Simulation summary

Task: estimate the r2SCAN result for an In atom (bonded to 5 O; 3.27 Å from the defect) at interstitial H (charge -1; as H on metal; nearest metals Zn at 1.8 Å, In at 2.0 Å, In at 2.4 Å, Ga at 2.7 Å and Ga at 2.7 Å) in InGaZnO<sub>4</sub> (amorphous, quench rate = 3 K/ps) (remark: such values missed their lab check, which had only other elements; a learned potential made the glass; usually not the lowest form at this charge).
Answer: QCC C_Q for In-115 -212 MHz and asymmetry η<sub>Q</sub> of the quadrupole coupling tensor 0.33